Calculated properties

Task: estimate the r2SCAN+rVV10 result for dicobalt hexacarbonyl tert-butylacetylene adsorbed on bare Rh(111) (coverage 1.01 × 10¹⁴ cm⁻², molecular state) (remark: at best metastable, as a reacted form is lower in r2SCAN+rVV10).
Answer: shortest bond from adsorbate O to surface Rh 2.19 Å, shortest bond from adsorbate C to surface Rh 1.93 Å, largest change in Co-Co bond length on adsorption 0.203 Å, largest change in Co-C bond length on adsorption 0.177 Å and largest change in C-O bond length on adsorption 0.089 Å